DFT results

MoPtZr2 (Fm-3m) was studied in TM, where its ΔEf equals -0.53 eV/atom.

Within PBEsol, KRuF6 (potassium hexafluororuthenate(V)) (P312) is found to have a ΔEf of -2.13 eV/atom.

Within r2SCAN+SOC, Ga2Mg3Rh (Immm) is found to have a ΔEf of -0.36 eV/atom.

Within optB88-vdW, Sc3ZnGa2 (P4/mmm) (remark: doubtful: it includes the strain energy of another functional's geometry) is found to have a ΔEf of -0.56 eV/atom.

Ca4Nb2Se9 (P63/m) was studied in PBEsol, where its ΔEf equals -1.25 eV/atom.

Ag2Al3Pd2 (Imm2) was studied in PBEsol, where its ΔEf equals -0.45 eV/atom.

Within OFR2, Ta2W2CN3 (Pmm2) (remark: doubtful: it includes the strain energy of another functional's geometry) is found to have a ΔEf of -0.67 eV/atom.

Sc3Y2GaN6 (P3m1) was studied in LDA (remark: doubtful: it includes the strain energy of another functional's geometry), where its ΔEf equals -1.71 eV/atom.

SbScSnTe4 (R3m) was studied in r2SCAN (remark: doubtful: it includes the strain energy of another functional's geometry), where its ΔEf equals -0.62 eV/atom.

Ag2InZn (R3m) was studied in PET-MAD-S 1.6 (machine-learned potential), where its ΔEf equals 0.03 eV/atom.

Within r2SCAN, Fr2Li3IBr4 (Cm) is found to have a ΔEf of -1.86 eV/atom.

CaHfP (P4/nmm) was studied in PET-MAD-S 1.6 (machine-learned potential), where its ΔEf equals -0.97 eV/atom.

Within HSE06, Mo7Au (P4/mmm) (remark: doubtful: it includes the strain energy of another functional's geometry) is found to have a ΔEf of 0.22 eV/atom.

Within HSE06, AlGa5PSb5 (P3m1) (remark: doubtful: it includes the strain energy of another functional's geometry) is found to have a ΔEf of -0.24 eV/atom.

AlAuTe2 (I-42d) was studied in LDA, where its ΔEf equals -0.26 eV/atom.

Within vdW-DF2, GaNSc2Y (P4/mmm) (remark: doubtful: it includes the strain energy of another functional's geometry) is found to have a ΔEf of -1.04 eV/atom.